Computed values

With ωB97M-V/SMD//B3LYP-D4, we obtain for the second intermediate in the aqueous oxidation of the Ge-Si bond of Ge(GeH3)(SiH3)(OH)-SiH3 (a cluster model of SiGe) by HO2⁻ (3 further explicit waters, etchant at 1 mol/L, multistep oxidation; at this point: with the bond broken and nothing in its place) an IAO partial charge of the central Ge of -0.04 e and a leaving Si atom charge (IAO) of 1.01 e.
With ωB97M-V/SMD//B3LYP-D4, we obtain for the third transition state in the aqueous cleavage of the Ge-Ge bond of Ge(SiH3)2(OH)-GeH3 (a cluster model of SiGe) by HF2⁻ (3 further explicit waters, etchant at 1 mol/L, direct path with no adduct; at this point: H transfer) an IAO partial charge of the central Ge of 0.92 e and a leaving Ge atom charge (IAO) of -0.18 e.
Calculations on the second TS of hydrolytic Ge–Si bond scission by H2O in aqueous GeH2(SiH3)-SiH3 (a molecular model of SiGe) (3 further explicit waters, in pure water, direct path with no adduct; at this point: 2 H transfers) with ωB97M-V/SMD//B3LYP-D4 yield an IAO partial charge of the central Ge of 0.64 e and a leaving Si atom charge (IAO) of -0.10 e.
Calculations on the third transition state in the aqueous cleavage of the Ge-Ge bond of GeH2(GeH3)-GeH3 (a cluster model of germanium) by F⁻ with NH4⁺ (3 further explicit waters, etchant at 1 mol/L, its parts already together, direct path with no adduct; at this point: H transfer) with ωB97M-V/SMD//B3LYP-D4 yield an IAO partial charge of the central Ge of 0.69 e and a leaving Ge atom charge (IAO) of -0.12 e.
Calculations on the intermediate formed during Ge–Si scission of GeH2(SiH3)-SiH3 (SiGe model cluster) by OH⁻ in water (3 further explicit waters, etchant at 1 mol/L, direct path with no adduct; at this point: with the bond broken and a new group on the center) with ωB97M-V/SMD//B3LYP-D4 yield an IAO partial charge of the central Ge of 0.63 e, a leaving Si atom charge (IAO) of -0.27 e and a Wiberg bond index of the newly formed Ge–O bond of 0.72.
Calculations on the second intermediate in the aqueous cleavage of the Ge-H bond of Ge(GeH3)(OH)2-H (a cluster model of germanium) by F⁻ (3 further explicit waters, etchant at 1 mol/L, associative path; at this point: with the bond broken and a new group on the center) with ωB97M-V/SMD//B3LYP-D4 yield an IAO partial charge of the central Ge of 1.39 e, a leaving H atom charge (IAO) of -0.54 e and a Wiberg bond index of the newly formed Ge–F bond of 0.58.
With ωB97M-V/SMD//B3LYP-D4, we obtain for the third transition state in the aqueous cleavage of the Ge-H bond of GeH(SiH3)(OH)-H (a cluster model of SiGe) by F⁻ (3 further explicit waters, etchant at 1 mol/L, associative path; at this point: H transfer) an IAO partial charge of the central Ge of 1.03 e and a leaving H atom charge (IAO) of -0.39 e.
Calculations on the second intermediate in the aqueous cleavage of the Ge-Ge bond of Ge(GeH3)(OH)2-GeH3 (a cluster model of germanium) by NH2O⁻ (3 further explicit waters, etchant at 1 mol/L, associative path; at this point: with the bond broken and a new group on the center) with ωB97M-V/SMD//B3LYP-D4 yield an IAO partial charge of the central Ge of 1.34 e and a leaving Ge atom charge (IAO) of -0.40 e.
With ωB97M-V/SMD//B3LYP-D4, we obtain for the fourth intermediate in the aqueous oxidation of the Ge-Si bond of Ge(OH)3-SiH3 (a cluster model of SiGe) by HO2⁻ (3 further explicit waters, etchant at 1 mol/L, multistep oxidation; at this point: with the bond broken and nothing in its place) an IAO partial charge of the central Ge of 0.80 e and a leaving Si atom charge (IAO) of 1.02 e.
With ωB97M-V/SMD//B3LYP-D4, we obtain for the second transition state in the aqueous cleavage of the Ge-Ge bond of GeH2F-GeH3 (a cluster model of germanium) by F⁻ (3 further explicit waters, etchant at 1 mol/L, direct path with no adduct; at this point: H transfer) an IAO partial charge of the central Ge of 1.23 e and a leaving Ge atom charge (IAO) of -0.24 e.
With ωB97M-V/SMD//B3LYP-D4, we obtain for the second transition state of Ge-Si bond rupture in the wet etching of SiGe by aqueous OH⁻ (cluster model Ge(SiH3)2(OH)-SiH3) (3 further explicit waters, etchant at 1 mol/L, direct path with no adduct; at this point: H transfer) an IAO partial charge of the central Ge of 0.82 e and a leaving Si atom charge (IAO) of 0.01 e.
Calculations on the third intermediate in the aqueous oxidation of the Ge-Si bond of Ge(OH)3-SiH3 (a cluster model of SiGe) by HO2⁻ (3 further explicit waters, etchant at 1 mol/L, multistep oxidation; at this point: with the bond broken and nothing in its place) with ωB97M-V/SMD//B3LYP-D4 yield an IAO partial charge of the central Ge of 0.82 e and a leaving Si atom charge (IAO) of 1.05 e.